DFT results

cubic Y₂O₃ in Ia3̄, no. 206, Hᵢ–Oᵢ center, charge -1, C1 symmetry, atom: the defect's H, with 1 O and 3 Y as neighbours | r2SCAN | maximum eigenvalue of the atom's 3×3 on-site Hessian block (all other atoms frozen) 26.5 eV/Å² | on-site IFC (intermediate axis, other atoms fixed) 10.4 eV/Å² | on-site IFC (softest axis, other atoms fixed) 1.89 eV/Å² | harmonic zero-point energy difference (H minus D) 90 meV
β-Si₃N₄, B(Si)–Ge(Si) center, charge 0, spin 1/2, about Cs symmetry, nucleus: Si with 4 N at 1.72 to 1.74 Å, 3.5 Å from the atom with the most spin, mean of 2 alike | r2SCAN on HSE06 geometries | integrated spin magnetization in the atom's Voronoi volume 0.000 electrons
adsorbate-free Ir(111), band of the skeletal bend at N bonded to two C and two Ir (mixed with the skeletal bend at Ir bonded to 9 Ir and N; the 3rd highest in wavenumber of 3 such; one mode per cell) at the reacting site after the step Hf(NMe2)4 → Hf(NMe2)3* + NMe2*, simulation cell of 1.0 nm² | r2SCAN+rVV10 (remark: the product may have lower forms) | contribution of the assigned motion to the band 48 %
OH-terminated amorphous InGaZnO₄ (6.9 OH/nm²), reaction O-SiCl3* + H2O → O-SiCl2(OH)* + HCl (co-reactant's ligand exchange; following O-H* + SiCl4 → O-SiCl3* + HCl; the grafted Si is bonded to one O of the surface), surface supercell of 1.16 nm² | r2SCAN+rVV10 (remark: one patch of a glass that a learned potential made) | ZPE shift of the forward reaction barrier, from the adsorbed state 0.00 eV | ZPE(TS) − ZPE(separated reactants) 0.13 eV | ΔZPE_ads before reaction 0.13 eV | ΔZPE of reaction (separated reactants → separated products) -0.03 eV